Computed values

When CrKCs2BrCl5 (I4mm, no. 107) is calculated with DFT-PBEsol, the calculated VBM–CBM gap is 1.59 eV.

When AuCoBa2N (P4/mmm, no. 123) (+0.5% biaxial strain parallel to (001)) is calculated with MGGAC, the density of states within about 0.2 eV of the Fermi energy is 0.454 states/eV per atom.

When Mo5Ti3 (Im-3m, no. 229) (constrained to the V3Mo5 lattice) is calculated with SevenNet-l3i5 (machine-learned potential), the longitudinal sound velocity vl (polycrystalline) is 6.202 km s⁻¹, the transverse wave speed cT in a polycrystalline solid is 2.212 km s⁻¹ and the Debye characteristic temperature from elastic data is 303.5 K.

We ran MACE-MPA-0+D3(BJ) (machine-learned potential) on RhCaO6Br (P312, no. 149) and found that its arithmetic mean of the Voigt and Reuss shear moduli is 41.41 GPa, its VRH Young's modulus is 105.0 GPa, its C11 is 165.9 GPa, its C12 is 58.84 GPa, its C13 is 45.82 GPa and its C33 is 85.85 GPa.

We ran SevenNet-0 (machine-learned potential) on ZnMgS2 (R3m, no. 160) and found that its enthalpy of formation is -1.10 eV per atom.

We ran RPA@r2SCAN on BaSb (P-6m2, no. 187) and found that its enthalpy of formation is -1.16 eV per atom.

We ran DFT (LDA) on GaAlAg4B2S8 (C2, no. 5) (remark: doubtful: it includes the strain energy of another functional's geometry) and found that its enthalpy of formation is -0.51 eV per atom.

We ran mBEEF on Al2In3Sb4As (Imm2, no. 44) and found that its electron effective mass is 0.04 m₀.

When a 2D form of Nb2PdSe6 (constrained to the PdNb2S6 lattice) is calculated with DFT-r2SCAN, the workfunction is 5.23 eV.

When Ta5Nb3 (P4/mmm) is calculated with SevenNet-l3i5 (machine-learned potential), the frequency of the lowest Γ-point optical mode (negative values denote imaginary frequencies) is 32.79 cm-1.

When AgLiC2 (P-6m2, no. 187) (-1.5% biaxial strain parallel to (0001)) is calculated with MACE-MPA-0 (machine-learned potential), the atomic volume is 17.4 Å^3/atom.

When Ga4CuRu5 (P4/mmm, no. 123) is calculated with PET-OMat-S (machine-learned potential), the bulk modulus is 195 GPa.

When Sn3Au3Cu4Ag2 (P3m1, no. 156) is calculated with MS-B86bl (remark: doubtful: it includes the strain energy of another functional's geometry), the enthalpy of formation is 0.01 eV per atom.

When CrNb7 (I4/mmm, no. 139) is calculated with DFT-HSE06, the density of states within about 0.2 eV of the Fermi energy is 1.069 states/eV per atom.

We ran PET-OMat-S (machine-learned potential) on Pt3Co4 (Imm2, no. 44) and found that its bulk modulus is 185 GPa.

When a 2D form of Ge2SeTe (strained +1.5% along both in-plane axes) is calculated with DFT-HSE06, the E_vac − E_VBM is 4.82 eV.